First-principles data

At the HSE level, the N_O-N_O complex in IGZO (P2/m, no. 10) (Ga and Zn ordered in rows, charge +3, spin 1/2, on the O site with 2 Ga and 2 Zn at a mean 1.99 Å and the O site with 1 Ga and 3 In at a mean 2.15 Å, about Cs symmetry, nucleus: O with 1 Zn at 1.94 Å and 3 In at 2.14 to 2.30 Å, 2.76 Å from the atom with the most spin, mean of 2 alike) shows a ¹⁷O A_iso of -0.41 MHz, a ¹⁷O anisotropic HFCC A_aniso (A∥ = A_iso + 2A_aniso) of -3.23 MHz, a nuclear quadrupole coupling constant of ¹⁷O of 1.53 MHz, an asymmetry of the EFG tensor of 0.79, a Voronoi atomic spin population ρ of 0.018 electrons and a site-projected net spin of p character (PAW sphere) of 0.015 electrons.
At the DD-PBE0 on HSE06 geometries level, the C_Si defect in quartz (silica) (P3221, no. 154) (charge -1, spin 1/2, about C1 symmetry, nucleus: O with 1 C at 1.36 Å and 1 Si at 1.63 Å, 1.36 Å from the atom with the most spin, the higher in isotropic coupling's size of 2 such) (remark: this charge is never the stable one) shows a ¹⁷O A_iso of -7.46 MHz, a ¹⁷O anisotropic HFCC A_aniso (A∥ = A_iso + 2A_aniso) of -16.8 MHz, a nuclear quadrupole coupling constant of ¹⁷O of -9.31 MHz and a Voronoi atomic spin population ρ of 0.083 electrons.
At the DD-PBE0 on HSE06 geometries level, Si on Al's site next to a vacancy of Al in alpha-Al2O3 (R-3c) (charge +1, spin 3/2, about C3 symmetry, nucleus: O with 4 Al at 1.86 to 2.07 Å, 2.28 Å from the atom with the most spin, mean of 3 alike) (remark: the ground state is unsure) shows a ¹⁷O A_iso of -12.5 MHz, a ¹⁷O anisotropic HFCC A_aniso (A∥ = A_iso + 2A_aniso) of -8.13 MHz, a nuclear quadrupole coupling constant of ¹⁷O of 3.40 MHz and a Voronoi atomic spin population ρ of 0.138 electrons.
At the r2SCAN on HSE06 geometries level, the Cu_Hf defect in monoclinic hafnium oxide (charge -2, spin 1/2, about C1 symmetry, nucleus: O with 1 Cu at 2.11 Å and 3 Hf at 2.12 to 2.22 Å, 2.11 Å from the atom with the most spin) (remark: in a test radical the isotropic part was over 25% off the all-electron value) shows a ¹⁷O A_iso of -45.5 MHz and a ¹⁷O anisotropic HFCC A_aniso (A∥ = A_iso + 2A_aniso) of -14.0 MHz.
According to r2SCAN on HSE06 geometries, the O_i defect in beta-gallium oxide (charge +1, spin 1/2, about C1 symmetry, nucleus: O with 3 Ga at 1.84 to 1.96 Å, 2.44 Å from the atom with the most spin) (remark: in a test radical the isotropic part was over 25% off the all-electron value) has a ¹⁷O A_iso of -3.29 MHz and a ¹⁷O anisotropic HFCC A_aniso (A∥ = A_iso + 2A_aniso) of -3.05 MHz.
At the DD-PBE0 on HSE06 geometries level, the Vac_Hf defect in hafnon (hafnium silicate) (charge +2, spin 1, about C2 symmetry, nucleus: O with 1 Si at 1.60 Å and 2 Hf at 2.14 to 2.29 Å, 2.78 Å from the atom with the most spin, mean of 2 alike) (remark: the state is in doubt) shows a ¹⁷O A_iso of -0.77 MHz, a ¹⁷O anisotropic HFCC A_aniso (A∥ = A_iso + 2A_aniso) of -2.11 MHz, a nuclear quadrupole coupling constant of ¹⁷O of -2.91 MHz and a Voronoi atomic spin population ρ of 0.021 electrons.
According to DD-PBE0 on HSE06 geometries, the Vac_Si defect in zirconium silicate (I41/amd, no. 141) (charge -3, spin 1/2, about Cs symmetry, nucleus: O with 2 Zr at 1.91 to 1.98 Å, 2.62 Å from the atom with the most spin) (remark: this charge is never the stable one) has a ¹⁷O A_iso of -6.86 MHz, a ¹⁷O anisotropic HFCC A_aniso (A∥ = A_iso + 2A_aniso) of -2.97 MHz, a nuclear quadrupole coupling constant of ¹⁷O of 1.94 MHz and a Voronoi atomic spin population ρ of 0.014 electrons.
At the r2SCAN on HSE06 geometries level, the Vac_O-N_O complex in sinoite (disilicon dinitride oxide) (charge 0, spin 1/2, about Cs symmetry, nucleus: O with 2 Si at 1.63 Å, 5.17 Å from the atom with the most spin, mean of 2 alike) (remark: in a test radical the isotropic part was over 25% off the all-electron value) shows a ¹⁷O A_iso of -3.16 MHz and a ¹⁷O anisotropic HFCC A_aniso (A∥ = A_iso + 2A_aniso) of -0.53 MHz.
At the r2SCAN on HSE06 geometries level, the O_i defect in HZO (Pc, no. 7) (polar orthorhombic phase, Hf and Zr in alternate (001) planes, charge -1, spin 1/2, about C1 symmetry, nucleus: O with 1 Zr at 2.05 Å and 2 Hf at 2.05 to 2.19 Å, 2.37 Å from the atom with the most spin) (remark: this charge is never the stable one; in a test radical the isotropic part was over 25% off the all-electron value) shows a ¹⁷O A_iso of -5.30 MHz and a ¹⁷O anisotropic HFCC A_aniso (A∥ = A_iso + 2A_aniso) of -3.81 MHz.
According to PBEsol on HSE06 geometries, the Co_In defect in cubic indium oxide (charge 0, spin 2, on the In site with 6 O at a mean 2.18 Å, about S6 symmetry, nucleus: O with 1 Co at 2.06 Å and 3 In at 2.16 to 2.23 Å, 2.06 Å from the atom with the most spin, mean of 6 alike) has a ¹⁷O A_iso of -11.9 MHz, a ¹⁷O anisotropic HFCC A_aniso (A∥ = A_iso + 2A_aniso) of -3.73 MHz and a Voronoi atomic spin population ρ of 0.133 electrons.
At the DD-PBE0 on HSE06 geometries level, the Cu_Ti defect in rutile titanium dioxide (P42/mnm, no. 136) (charge -1, spin 1, about D2h symmetry, nucleus: O with 2 Ti at 1.90 to 1.92 Å and 1 Cu at 1.99 Å, 1.99 Å from the atom with the most spin, mean of 4 alike) shows a ¹⁷O A_iso of -23.0 MHz, a ¹⁷O anisotropic HFCC A_aniso (A∥ = A_iso + 2A_aniso) of -12.9 MHz, a nuclear quadrupole coupling constant of ¹⁷O of -3.96 MHz and a Voronoi atomic spin population ρ of 0.154 electrons.
According to r2SCAN on HSE06 geometries, N on O's site in rutile SnO2 (P42/mnm) (charge 0, spin 1/2, about C2v symmetry, nucleus: O with 3 Sn at 2.05 to 2.08 Å, 3.21 Å from the atom with the most spin, mean of 2 alike) (remark: in a test radical the isotropic part was over 25% off the all-electron value) has a ¹⁷O A_iso of 2.42 MHz and a ¹⁷O anisotropic HFCC A_aniso (A∥ = A_iso + 2A_aniso) of 0.28 MHz.
At the PBEsol on HSE06 geometries level, the Vac_O-Vac_La complex in A-lanthanum oxide (charge -2, spin 1/2, on the O site with 4 La at a mean 2.39 Å, about Cs symmetry, nucleus: O with 6 La at 2.65 to 2.88 Å, 5.11 Å from the atom with the most spin) shows a ¹⁷O A_iso of -2.39 MHz, a ¹⁷O anisotropic HFCC A_aniso (A∥ = A_iso + 2A_aniso) of -0.75 MHz, a nuclear quadrupole coupling constant of ¹⁷O of 0.75 MHz and a Voronoi atomic spin population ρ of 0.030 electrons.
According to PBEsol on HSE06 geometries, the As_O defect in wurtzite zinc oxide (charge 0, spin 1/2, about Cs symmetry, nucleus: O with 4 Zn at 1.97 to 1.99 Å, 3.33 Å from the atom with the most spin, mean of 2 alike) has a ¹⁷O A_iso of -12.0 MHz, a ¹⁷O anisotropic HFCC A_aniso (A∥ = A_iso + 2A_aniso) of -6.12 MHz, a nuclear quadrupole coupling constant of ¹⁷O of -0.69 MHz and a Voronoi atomic spin population ρ of 0.038 electrons.
At the HSE level, interstitial H next to interstitial O in zinc-blende SiGe (F-43m) (an ordered alloy, charge 0, spin 1/2, about Cs symmetry, nucleus: O with 1 Si at 1.63 Å and 1 Ge at 1.85 Å, part of the defect, 2.6 Å from the atom with the most spin) (remark: this charge is never the stable one) shows a ¹⁷O A_iso of -83.9 MHz, a ¹⁷O anisotropic HFCC A_aniso (A∥ = A_iso + 2A_aniso) of -3.53 MHz, a Voronoi atomic spin population ρ of 0.050 electrons, a PAW-sphere s spin population of the atom of 0.009 electrons and a site-projected net spin of p character (PAW sphere) of 0.017 electrons.
According to PBEsol on HSE06 geometries, the Cl_O defect in monoclinic zirconia (P21/c, no. 14) (charge +2, spin 1/2, on the O site with 3 Zr at a mean 2.09 Å, about C1 symmetry, nucleus: O with 3 Zr at 2.06 to 2.15 Å, 2.66 Å from the atom with the most spin) (remark: this charge is never the stable one) has a ¹⁷O A_iso of -3.76 MHz, a ¹⁷O anisotropic HFCC A_aniso (A∥ = A_iso + 2A_aniso) of -9.16 MHz, a nuclear quadrupole coupling constant of ¹⁷O of 0.78 MHz and a Voronoi atomic spin population ρ of 0.058 electrons.
According to r2SCAN on HSE06 geometries, the C_O defect in periclase (magnesium oxide) (charge -1, spin 1/2, about D3d symmetry, nucleus: O with 6 Mg at 2.04 to 2.14 Å, 3.07 Å from the atom with the most spin, mean of 6 alike) (remark: in a test radical the isotropic part was over 25% off the all-electron value) has a ¹⁷O A_iso of 3.33 MHz and a ¹⁷O anisotropic HFCC A_aniso (A∥ = A_iso + 2A_aniso) of 0.05 MHz.